Calculated properties

Task: estimate the DFT (r2SCAN) result for an O atom (bonded to 1 In, 1 Ga and 1 Zn; to 2 In and 1 Ga without the defect; 2.34 Å from the defect) at an O vacancy (charge +2; the missing O was bonded to 2 Ga and 2 Zn; nearest metals Zn at 1.8 Å, Zn at 2.5 Å, Ga at 2.5 Å, Ga at 2.6 Å and Zn at 3.5 Å) in low-density a-InGaZnO4 (ρ = 5.24 g/cm³) (remark: such values missed their lab check; a learned potential made the glass; includes a lasting rearrangement of the glass).
Answer: quadrupole coupling C_Q of ¹⁷O 5.83 MHz and field-gradient asymmetry η 0.09

Task: estimate the HSE06 on r2SCAN geometries result for an O atom (bonded to 3 In and 1 Ga; 3.94 Å from the defect) at an O vacancy (charge +2; the missing O was bonded to 3 In and 1 Zn; nearest metals Zn at 1.9 Å, In at 1.9 Å, In at 2.6 Å, In at 2.9 Å and In at 3.0 Å) in amorphous indium gallium zinc oxide with an atomic ratio of In:Ga:Zn = 3:1:2 (remark: such values missed their lab check; a learned potential made the glass; the sign means little, as η is near 1).
Answer: quadrupole coupling C_Q of ¹⁷O 2.46 MHz

Q: What does LAK on r2SCAN geometries give for an O atom (bonded to 3 In and 2 Zn; 3.70 Å from the defect) at interstitial H (charge -1; as a hydroxyl; nearest metals Zn at 2.5 Å, Zn at 2.6 Å, In at 2.7 Å, In at 2.9 Å and Zn at 2.9 Å) in amorphous indium gallium zinc oxide with an atomic ratio of In:Ga:Zn = 2:1:3 (remark: such values missed their lab check; a learned potential made the glass; it may ionize in a larger cell; metals trap two of the electrons, and in HSE06 such forms are almost never as stable as charge +1)?
A: The quadrupole coupling C_Q of ¹⁷O is 1.09 MHz.

Q: What does r2SCAN with semicore states give for an O atom (bonded to 3 Ga at 1.83 to 1.99 Å) in amorphous In-Ga-O with In:Ga = 1:5 (defect-free, quenched sample 2) (remark: such values missed their lab check; a learned potential made the glass)?
A: The quadrupole coupling C_Q of ¹⁷O is 4.45 MHz.

Task: estimate the HSE06 on r2SCAN geometries result for an O atom (bonded to 4 In; 3.50 Å from the defect) at an O vacancy (charge +2; the missing O was bonded to 4 In; nearest metals In at 2.0 Å, In at 2.1 Å, In at 2.3 Å, In at 2.6 Å and In at 3.4 Å) in amorphous In-Zn oxide (In:Zn = 2:1) (remark: such values missed their lab check; a learned potential made the glass).
Answer: quadrupole coupling C_Q of ¹⁷O 1.30 MHz

Q: What does HSE06 on r2SCAN geometries give for an O atom (neighbours Zn at 2.05 Å (which has 4 O), Zn at 2.05 Å (4 O), Zn at 2.13 Å (3 O), In at 2.16 Å (5 O); 1.91 Å from the defect) at an O vacancy (charge 0; the missing O was bonded to 1 In and 3 Zn; nearest metals Zn at 1.4 Å, Zn at 1.8 Å, In at 2.0 Å, Zn at 2.5 Å and Zn at 3.1 Å) in amorphous In-Zn-O with In:Zn = 1:3 (remark: such values missed their lab check; a learned potential made the glass; the structure isn't a minimum in HSE06)?
A: The quadrupole coupling C_Q of ¹⁷O is 2.86 MHz and the field-gradient asymmetry η is 0.51.

Task: estimate the r2SCAN with semicore states result for an O atom (bonded to 2 In and 2 Zn at 1.95 to 2.30 Å) in amorphous In-Ga-Zn oxide (In:Ga:Zn = 2:1:1) (defect-free, quenched sample 4) (remark: such values missed their lab check; a learned potential made the glass).
Answer: quadrupole coupling C_Q of ¹⁷O 2.37 MHz

Task: estimate the HSE06 on r2SCAN geometries result for an O atom (bonded to 2 In and 1 Ga; 2.77 Å from the defect) at an O vacancy holding one H (charge +1; as H on metal; the missing O was bonded to 2 In, 1 Ga and 1 Zn; nearest metals Ga at 1.7 Å, In at 2.1 Å, In at 2.6 Å, Zn at 2.6 Å and Ga at 3.7 Å) in amorphous indium gallium zinc oxide with an atomic ratio of In:Ga:Zn = 1:3:2 (remark: such values missed their lab check; a learned potential made the glass).
Answer: quadrupole coupling C_Q of ¹⁷O 3.66 MHz